With PET-MAD-S 1.6 (machine-learned potential), we obtain for germanium on the antimony site in CuPt-ordered InAs0.5Sb0.5 [R3m, no. 160] (1 in 7) a substitution energy of 0.79 eV.